Simulation summary

formula  case  method  remark  result
AbC AcB-stacked antiparallel bilayer HfS2  stacking listed bottom to top, anions in uppercase  r2SCAN+rVV10  not checked against measurements  electrostatic potential jump from the vacuum below to the vacuum above 33.0 mV; V_top − V_bottom (mean electrostatic potential at each layer's atoms) 25.8 mV; interlayer electron transfer (bottom to top) -0.79 ×10¹² cm⁻²
Zr2Al2O7 (amorphous)  one He atom, min.-energy site, 1 cell, d(center–nearest atom) = 2.18 Å in pristine glass, min. contact d(He···O) = 2.32 Å  PBE0-D3(BJ) on r2SCAN+rVV10 geometries  not checked against measurements; a learned potential made the glass  gas insertion energy E_ins (w.r.t. the free gas, negative for binding) 0.48 eV
one yttrium atom on an unsupported 1H-MoS2 monolayer with a pair of sulfur vacancies stacked directly above one another in the two faces  -  rev-vdW-DF2 on r2SCAN+rVV10 geometries  not checked against measurements  ΔE‡ for passage through the sheet, relative to the landing site 4.94 eV
dissociative electron attachment to gas-phase ZnCl(OH) yielding Cl⁻ and Zn(OH)  -  CCSD(T)//ωB97X-D3(BJ)  not checked against measurements  thermochemical reaction threshold ΔE(0 K) 1.04 eV
charge-compensated In-doped tetragonal ZrO2 (P42/nmc) with In on 12.5% of cation sites and vacancies on 3.12% of O sites  stress-free, Zr28In4O62 SQS supercell, one configuration  LDA  not checked against measurements  shortest axis of the pseudocubic unit cell 5.041 Å; second-longest pseudocubic lattice parameter 5.049 Å; longest pseudocubic axis 5.104 Å
freestanding (010)-oriented Hf0.5Zr0.5O2 thin film 8 cation layers thick, cut from the ferroelectric orthorhombic Pca2_1 phase  polar axis c, Hf and Zr in alternate planes, in-plane lattice relaxed, with areas as cut, bare  r2SCAN+rVV10  not checked against measurements  ⟨d_bond⟩ in cation layer 1 from the surface (both faces averaged) 2.080 Å; ⟨d_bond⟩ in cation layer 2 from the surface (both faces averaged) 2.137 Å; ⟨d_bond⟩ in cation layer 3 from the surface (both faces averaged) 2.145 Å; ⟨d_bond⟩ in cation layer 4 from the surface (both faces averaged) 2.141 Å
the Σ53 (6-41)[11-2] symmetric tilt grain boundary in diamond-cubic Si  -  PBEsol  not checked against measurements; may depend on the cell's size  interfacial energy of the grain boundary 0.472 J/m²
N on O's site in amorphous In-Ga oxide (In:Ga = 1:5)  at an O site originally bonded to Ga at 1.87 Å, Ga at 1.89 Å, In at 2.13 Å  DD-PBE0  a learned potential made the glass; not checked against measurements, and a related check on crystals missed; one site in one model  charge-state transition level (+1/−1) under the CBM 1.60 eV; charge-state transition level (+1/−1) referenced to the VBM 2.62 eV